At the DFT-LDA level, a (010)-oriented TaW3 surface (No. 71) (6.7 Å thick film) shows a work function of 4.75 eV.